Calculated properties

At the transition-state theory on rev-vdW-DF2//r²SCAN+rVV10 (no better than guessing on published processes) level, the initial uptake of triethylaluminium after the inhibitor aniline (100 Pa; a full layer wherever it stays) on clean Ru(0001) surface versus an a-SiO2 surface with 4.1 OH groups per nm² (precursor at 10 Pa) (remark: this method missed its lab check on sticking probabilities; first steps on ideal surfaces, not a film's selectivity; one patch of a glass that a learned potential made; the slab has a lower form; this approach missed its lab check on selectivity; uptake on Ru(0001) is rough) shows a log10 of the Ru(0001)/SiO2 uptake rate ratio at 150 °C of 0.0 and a log10 of the Ru(0001)/SiO2 uptake rate ratio at 250 °C of 0.0.